Simulation summary

a free-standing (011) film of 12 cation layers cut from antipolar orthorhombic (Pbca) HfO2 (indexed on a 10.0 × 5.2 × 5.0 Å cell, bare) was studied in r2SCAN+rVV10 (remark: not checked against measurements; the k-mesh can miss a band edge), where its E_vac − E_VBM averaged over both surfaces equals 6.71 eV, its χ (mean of both faces) equals 2.12 eV and its calculated bandgap energy (counting any surface states) equals 4.58 eV. Within LAK on r2SCAN geometries, an O atom (bonded to 1 Ga and 3 Zn at 1.82 to 2.40 Å) in amorphous ternary oxide containing gallium and zinc in a mole ratio of 1 to 2 (defect-free, quenched sample 1) (remark: such values missed their lab check; a learned potential made the glass) is found to have a nuclear quadrupole coupling constant C_Q of ¹⁷O of 3.23 MHz. Within r²SCAN, a Zn atom (bonded to 4 O; 2.29 Å from the defect) at interstitial H (charge +1; as a hydroxyl; nearest metals Zn at 2.3 Å, Ga at 2.5 Å, In at 2.6 Å, Zn at 2.8 Å and In at 2.9 Å) in low-density amorphous InGaZnO4 (5.53 g/cm³) (remark: such values missed their lab check; a learned potential made the glass) is found to have a ⁶⁷Zn quadrupole coupling constant (C_Q) of -12.9 MHz and an EFG asymmetry parameter η of 0.28. Within transition-state theory on optB88-vdW//r2SCAN+rVV10, RuO4 adsorbed on a full inhibitor layer of butyltrihydroxysilane (bound by Si(nBu)(OH)3 + H* → SiC4H11O2* + H2O; 2.8 per nm²), less one molecule per cell, on amorphous SiO2 with 4.1 OH per nm² (1.45 nm² cell) (remark: not checked against measurements; one patch of a glass that a learned potential made; the slab has a lower form; with estimated vibrations) is found to have an Arrhenius desorption activation energy of the intact molecule at 250 °C of 0.63 eV, a log10 of the molecular desorption rate constant in s⁻¹ at 150 °C of 7.9, a log10 of the molecular desorption rate constant in s⁻¹ at 250 °C of 9.4 and a log10 of the molecular desorption rate constant in s⁻¹ at 350 °C of 10.3. Within r2SCAN+rVV10, rock salt ZnO with Mg on 16.7% of the cation sites (stress-free, one quasi-random Zn40Mg8O48 cell) is found to have a volume per cation of 19.12 Å3. Within B3LYP-D4/C-PCM, the intermediate in the aqueous oxidation of the Si-Sn bond of SiH2(OH)-SnH3 (a cluster model of SiGeSn) by H2O2 (3 further explicit waters, etchant at 1 mol/L, multistep oxidation; at this point: with the bond broken and a new group on the center) is found to have a Si–Sn distance to the leaving group of 4.404 Å. non-defect Si-O bond near the interface of a-InGaZnO4 covered by a-SiO2 (0.4 Å into the amorphous InGaZnO4 from interface 1, total charge 0, reaction: Si-O + H2S → Si-SH + H-O) was studied in r2SCAN + transition-state theory with a kT/h prefactor (remark: one path at one site in one model; not checked against measurements), where its order of magnitude, log10(k/s⁻¹), of the forward rate with zero-point vibrational energy correction at 125 °C equals -31.9, its order of magnitude, log10(k/s⁻¹), of the forward rate with zero-point vibrational energy correction at 400 °C equals -13.3, its log10 of the backward rate constant in s⁻¹, including ZPE correction, at 125 °C equals -12.7 and its log10 of the backward rate constant in s⁻¹, including ZPE correction, at 400 °C equals -2.0. A vanadium-for-aluminum substitution in AlN (aluminum nitride) (in the growth that favours it most, with chemical potentials relative to the elements of -0.57 eV for V and -1.12 eV for Al) was studied in r2SCAN with HSE06 band edges (remark: not checked against measurements), where its formation energy in the +2 charge state with the Fermi level at the valence band maximum equals -2.84 eV, its formation energy in the +1 charge state with the Fermi level at the valence band maximum equals -1.08 eV, its formation energy in the 0 charge state with the Fermi level at the valence band maximum equals 1.53 eV, its formation energy in the -1 charge state with the Fermi level at the valence band maximum equals 6.32 eV, its formation energy in the -2 charge state with the Fermi level at the valence band maximum equals 12.09 eV and its energy of defect formation with the Fermi level at the gap centre equals 1.53 eV. Within r²SCAN, an O atom (bonded to 4 In; 3.19 Å from the defect) at an O vacancy (charge +2; the missing O was bonded to 4 In; nearest metals In at 2.1 Å, In at 2.2 Å, In at 2.5 Å, In at 2.7 Å and Ga at 3.7 Å) in amorphous ternary oxide containing indium and gallium in a mole ratio of 1 to 1 (remark: not checked against measurements; a learned potential made the glass; without the cell's charged background, about 0.2 eV higher per unit of positive charge; with the core hole its sign may differ) is found to have an initial-state O 1s core-level shift (CLS) from the mean O binding energy in the defect-free film of 0.26 eV and an initial-state chemical shift of the O 1s XPS binding energy from the same atom's defect-free value of 0.09 eV. interstitial H near the Al2O3/GaN(0001) interface (5.1 Å into the GaN from interface 2, the N face, (000-1), of GaN against Al2O3, bonded to 1 N at charge +1, bonded to 3 Ga at charge -1) was studied in HSE06 (remark: one site in one model), where its net spin polarization N↑ − N↓ in charge state -1 equals 0.00 μB, its shortest bond length of the H atom, to Ga, charge state -1 equals 1.799 Å and its IAO charge on the hydrogen atom (q = -1) equals -0.24 e. Within scalar-relativistic ωB97M-V, a pair of neutral Ne and Al atoms in vacuum (lowest electronic state found, head-on collision, by centre-of-mass energy) (remark: not checked against measurements) is found to have a distance of closest approach r_0 at E = 1000 eV of 0.3343 Å and a distance of closest approach r_0 at E = 3000 eV of 0.2021 Å. the gas-phase abstraction SiH3N(CH3)2 + CH3 → SiH3N(CH2)(CH3) + CH4 was studied in transition-state theory with Eckart tunneling on PW6B95-D3(BJ)//ωB97X-D3(BJ), where its log10 k_HPL at 100 °C (k in cm³/molecule/s) equals -16.0, its log10 k_HPL at 200 °C (k in cm³/molecule/s) equals -15.4, its log10 k_HPL at 300 °C (k in cm³/molecule/s) equals -15.0 and its log10 k_HPL at 400 °C (k in cm³/molecule/s) equals -14.6. Mo ad-cluster of 4 atoms on Rh(111) (unreacted with the surface) was studied in PBEsol (remark: the same calculation in r2SCAN+rVV10 missed its lab check; rests on an intact structure that is metastable against reacting with the surface), where its energy of the heaped or upright form less the flat-lying form equals 1.58 eV. the aqueous oxidation of the Si-H bond of Si(OSiH3)3-H (a cluster model of silicon's native oxide) by H2O2 with HCl (3 further explicit waters, etchant at 1 mol/L, its parts already together, an alternative to the lowest path found, one-step oxidation) was studied in ωB97M-V/SMD//B3LYP-D4 (remark: this method missed its lab check; probably too high, as this functional overestimates saddles with a long O-O bond), where its maximum Gibbs energy rise from the reactants or any minimum to a later transition state at 25 °C equals 141.4 kJ mol⁻¹. An O atom (bonded to 1 In and 2 Ga; 2.86 Å from the defect) at interstitial H (charge -1; as a hydroxyl; nearest metals Ga at 2.5 Å, Ga at 2.6 Å, Ga at 2.6 Å, In at 2.9 Å and In at 2.9 Å) in a-InGaZnO (In:Ga:Zn = 2:3:1) was studied in r²SCAN (remark: not checked against measurements; a learned potential made the glass; it may ionize in a larger cell; metals trap two of the electrons, and in HSE06 such forms are almost never as stable as charge +1; without the cell's charged background, about 0.2 eV higher per unit of positive charge; with the core hole its sign may differ), where its initial-state O 1s core-level shift (CLS) from the mean O binding energy in the defect-free film equals -0.15 eV and its initial-state chemical shift of the O 1s XPS binding energy from the same atom's defect-free value equals -0.42 eV. Within r2SCAN ΔSCF, an O atom (of a hydroxyl; neighbours Zn at 2.00 Å (which has 4 O), Zn at 2.04 Å (4 O), In at 2.39 Å (6 O); H at 0.967 Å; 0.97 Å from the defect) at an O vacancy holding two H (charge +2; as one H on metal and a hydroxyl; the missing O was bonded to 2 In and 2 Zn; nearest metals In at 2.0 Å, Zn at 2.5 Å, In at 2.8 Å, Zn at 3.1 Å and Zn at 3.5 Å) in a-InGaZnO (In:Ga:Zn = 1:1:2) (remark: a learned potential made the glass; without the cell's charged background, about 0.2 eV higher per unit of positive charge) is found to have a ΔE_B(O 1s) with respect to the pristine-film O average of 1.98 eV. Sc2Au2Sn [P4/mbm, No. 127] (r2SCAN structure) was studied in r2SCAN + Boltzmann transport with a constant mean free path (remark: this method missed its lab check; the bands' parts of the mean Hall coefficient nearly cancel, so unequal scattering could change even its sign; so anisotropic that a polycrystal's value can lie far from the mean), where its apparent charge-carrier density from the modulus of the mean Hall constant at 295 K equals 3.44 ×10²² cm⁻³ and its μ_H/λ at 295 K (mean free path λ in nm) equals 0.981 cm2/V·s. Within RPBE, a single Mo adatom on Cu(111) with Ag in a quarter of its top layer (remark: the same calculation in r2SCAN+rVV10 missed its lab check on metal adatoms; the added element's arrangement is assumed) is found to have an E_ads (vs. isolated atom, negative = bound) of -2.212 eV. Within r2SCAN + Boltzmann transport with a constant mean free path, SrNi2Ge [P63/mmc, No. 194] (r2SCAN structure) (remark: this method missed its lab check; so anisotropic that a polycrystal's value can lie far from the mean) is found to have an apparent charge-carrier density from the modulus of the mean Hall constant at 295 K of 12.6 ×10²² cm⁻³ and a μ_H/λ at 295 K (mean free path λ in nm) of 0.459 cm2/V·s. Cl atom elimination from WFCl4 upon gas-phase electron capture to leave the WFCl3⁻ anion was studied in B2GP-PLYP-D3(BJ)//ωB97X-D3(BJ) (remark: not checked against measurements), where its thermochemical threshold at 0 K equals 0.98 eV. Within B2GP-PLYP-D3(BJ)//ωB97X-D3(BJ), the electron-induced cleavage of a free GaF(NH2) molecule into neutral GaF, the NH2⁺ fragment ion and 2 outgoing electrons (remark: not checked against measurements) is found to have a thermochemical threshold at 0 K of 12.30 eV. GaAs (gallium arsenide) [F-43m, No. 216] (in shear on (001) along [100], other stresses relaxed) was studied in r²SCAN, where its change in volume when sheared to 21% strain equals 0.9 %, its change in volume when sheared to 24.5% strain equals 0.9 %, its change in volume when sheared to 28% strain equals 0.5 %, its change in volume when sheared to 29.9% strain equals 0.2 %, its change in volume when sheared to 31.5% strain equals -0.1 % and its change in volume when sheared to 33.2% strain equals -0.6 %. Within ωB97X-D3(BJ), gaseous IrH3(PF3)3 is found to have a molecular dipole moment of 1.16 D. Within PBE0-D3(BJ), gaseous MoF4(OH) is found to have a dipole moment μ of 1.41 D, a HOMO energy level of -7.79 eV, a calculated ΔE_HOMO-LUMO of 3.43 eV, a ZPVE of 61.5 kJ mol⁻¹, a S°(298 K) of 366 J/(mol K) and a harmonic wavenumber of the strongest infrared band of 724 cm⁻¹.